PBEsol gives Ga3Al2P3Sb2 in Imm2 (-3% biaxial strain in the (001) plane) a softest optical mode frequency at q = 0 (negative if unstable) of 40.90 cm-1.
PBEsol predicts that In₄Al₄P₃As₅ in No. 8 has a softest optical mode frequency at q = 0 (negative if unstable) of 41.88 cm-1.
PBEsol gives MgGa2SiAs4 in I-42m a softest optical mode frequency at q = 0 (negative if unstable) of 70.53 cm-1.
r2SCAN predicts that Mn₃Co₄Ge in No. 139 (-0.8% equibiaxial strain in (100)) has a softest optical mode frequency at q = 0 (negative if unstable) of 178.6 cm-1.
PET-OMat-S (machine-learned potential) predicts that Ga₅P₃Sb₂ in No. 160 (+1% equibiaxial strain in (112̄0)) has a softest optical mode frequency at q = 0 (negative if unstable) of 35.68 cm-1.
SevenNet-l3i5 (machine-learned potential) predicts that CaPb2SnTe4 in P2/m has a softest optical mode frequency at q = 0 (negative if unstable) of 21.82 cm-1.
PBEsol predicts that In₆PAs₄Sb in No. 156 has a softest optical mode frequency at q = 0 (negative if unstable) of 24.84 cm-1, an isotropic average of the lattice thermal conductivity tensor at 300 K of 9.928 W/mK, a lattice thermal conductivity perpendicular to the c axis at 300 K of 11.14 W/mK and a lattice thermal conductivity (κ_xx + κ_yy + κ_zz)/3 at 300 K with one isotope per element of 9.949 W/mK.
r²SCAN+rVV10 gives PbO in No. 31 a softest optical mode frequency at q = 0 (negative if unstable) of 54.31 cm-1.
LDA gives YCuOSe in No. 129 a softest optical mode frequency at q = 0 (negative if unstable) of 63.09 cm-1, a ⟨ε_∞⟩ of 8.196 and a polarization-averaged long-wavelength refractive index of 2.863.
LDA predicts that Tl₃BiS₄ in No. 139 has a softest optical mode frequency at q = 0 (negative if unstable) of 40.25 cm-1.
PBEsol gives Ba₂Pt in No. 166 a softest optical mode frequency at q = 0 (negative if unstable) of 66.95 cm-1, a ρ_ph(300 K) in the ab plane of 21.51 μΩ·cm, a phonon-limited resistivity along the c axis at 300 K of 26.40 μΩ·cm, a dimensionless electron–phonon coupling λ_el-ph of 0.137 and a 300 K electron mean free path of 16.90 nm.
r²SCAN+D3(BJ) predicts that SnZrF6 in R-3 has a softest optical mode frequency at q = 0 (negative if unstable) of -26.56 cm-1, a ⟨ε_∞⟩ of 2.315, a polarization-averaged long-wavelength refractive index of 1.522 and a n_e − n_o of 0.000.
MACE-MPA-0 (machine-learned potential) gives Pb₄Cd₂Se₅Te in No. 164 a softest optical mode frequency at q = 0 (negative if unstable) of 14.65 cm-1.
r²SCAN+D3(BJ) predicts that GaCl₂Br in No. 12 has a softest optical mode frequency at q = 0 (negative if unstable) of 36.96 cm-1.
r2SCAN predicts that NaCN in No. 62 (remark: doubtful: two programs disagree under PBEsol) has a softest optical mode frequency at q = 0 (negative if unstable) of 29.83 cm-1.
PBEsol gives Ni₃Ge in No. 194 (under uniaxial strain of -2.4% in the [11̄00] direction) a softest optical mode frequency at q = 0 (negative if unstable) of 56.10 cm-1.